- tetragonal TbSF in No. 129: r2SCAN + spin-orbit coupling intrinsic Seebeck coefficient along the a axis at 900 K -396 uV/K, thermoelectric power of the undoped crystal parallel to the c axis at 900 K -720 uV/K
- tetragonal barium iridium phosphide BaIr2P2 in No. 139: r2SCAN meta-GGA rms vibrational amplitude of barium along a single axis at T = 298 K 0.101 Å, rms vibrational amplitude of iridium along a single axis at T = 298 K 0.072 Å, rms vibrational amplitude of phosphorus along a single axis at T = 298 K 0.077 Å
- orthorhombic Zr2O(AsO4)2 in No. 64, at 300 K: r2SCAN meta-GGA ω at 50% κph accumulation 73 cm⁻¹, ω at 90% κph accumulation 247 cm⁻¹
- orthorhombic aluminum fluoride AlF3 in No. 63, electrons in the conduction band: r2SCAN + spin-orbit coupling thermopower at 900 K for a doping level of 1e+18 cm⁻³ -567 uV/K, thermopower at 900 K for a doping level of 1e+19 cm⁻³ -370 uV/K, thermopower at 900 K for a doping level of 1e+20 cm⁻³ -183 uV/K
- tetragonal Zr2Zn intermetallic in No. 139: r2SCAN meta-GGA rms vibrational amplitude of zirconium along a single axis at T = 0 K 0.040 Å, rms vibrational amplitude of zinc along a single axis at T = 0 K 0.049 Å
- orthorhombic magnesium phosphide MgP2 in No. 64, p-type conduction: HSE06 + spin-orbit coupling max. power factor/τ (Seebeck magnitude ≥ 100 μV/K, T = 300 K) 4.5 ×10¹⁰ W/(m K² s), max. power factor/τ (Seebeck magnitude ≥ 100 μV/K, T = 600 K) 14 ×10¹⁰ W/(m K² s)
- orthorhombic barium thorium selenide Ba3ThSe7 in No. 44: r2SCAN+rVV10 rms vibrational amplitude of barium along a single axis at T = 0 K 0.041 Å, rms vibrational amplitude of thorium along a single axis at T = 0 K 0.030 Å, rms vibrational amplitude of selenium along a single axis at T = 0 K 0.046 Å
- Sb2Te2S in Pnma: r2SCAN+rVV10 (remark: has imaginary modes; without LO-TO splitting) highest optical phonon frequency at Γ 325 cm⁻¹
- CaSn2N2 in R-3m: r2SCAN+rVV10 energy above the convex hull 98 meV per atom, energy of cohesion 4.21 eV/atom, density 5.56 g/cm3, formation energy with SOC -0.454 eV/atom
- orthorhombic calcium aluminum phosphide Ca5Al2P6 in No. 55, at 300 K: r2SCAN meta-GGA median mean free path of heat carriers 30 nm, median phonon group velocity (heat-carrying modes) 3.8 km/s, median relaxation time of heat-carrying phonons 6.6 ps
- MgCdTe2 in Pmn21: r2SCAN meta-GGA powder SHG coefficient 16.0 pm/V, largest second-harmonic generation d coefficient for all-parallel polarisations 32.2 pm/V, Miller's delta 0.128 pm/V
- orthorhombic LaBSe3 in No. 33: HSE06 hybrid DFT ion-clamped dielectric constant 6.59, n 2.57, refractive index anisotropy (Δn) 0.124, R (below Eg) 0.193, αe 18.9 Å³ per formula unit